Simulation summary

DFT (r2SCAN) predicts that the (001) surface of Cu2GaSe2S in Cc (ending in Se2S over CuGa and, on the other side, ending in Cu over CuGa) has a mean surface energy of 0.57 J/m² and a mean tensile surface stress averaged over directions of -0.2 N/m. r2SCAN with HSE06 band edges gives Li on Mg's site in Mg3P2 in Ia-3 (remark: further charges may be stable) a transition level above valence band (+3/0) of 0.06 eV, a transition level below conduction band (+3/0) of 2.19 eV, a transition level above valence band (0/-1) of 0.33 eV and a transition level below conduction band (0/-1) of 1.92 eV. r2SCAN+U predicts that a neutral O vacancy in beta-chromium phosphate (8f position, fractional coordinates 0, 0.25, 0.04, oxygen-rich environment) has a formation energy of 4.53 eV. DFT (r2SCAN) gives monoclinic Ti8C4O3 in C2/m a computed band gap of 0.00 eV.